When NbMoSe2Te2 (P3m1) is calculated with optB88-vdW+SOC, the calculated E_gap is 0.0 eV.
We ran HSE06 hybrid DFT on Sn3S2Se4 (P-3m1, No. 164) and found that its calculated E_gap is 1.3 eV.
When Sn3Pb3S4Se2 (P3m1, No. 156) (-1% [0001] uniaxial strain) is calculated with vdW-DF3-opt2, the calculated E_gap is 0.2 eV.
When Ni5Co (P4/mmm, No. 123) (+1.6% strain along [110], no Poisson relaxation) is calculated with HSE03 (remark: doubtful: the cell isn't fully relaxed), the calculated E_gap is 0.0 eV.
When CuNi2Ta (I-4m2, No. 119) (constrained to the ZrNi2Cu lattice) is calculated with HSE06 hybrid DFT, the calculated E_gap is 0.0 eV.
We ran EV93 on bcc SF6 (external pressure of 8 GPa) and found that its calculated E_gap is 7.3 eV.
When Ga3Ba2Si (P6/mmm, No. 191) (biaxially strained by -3% in the (11-20) plane, cell otherwise fixed) is calculated with HISS, the calculated E_gap is 0.0 eV.
We ran HSE06 hybrid DFT on RuCrZrTa (P4mm, No. 99) and found that its calculated E_gap is 0.0 eV.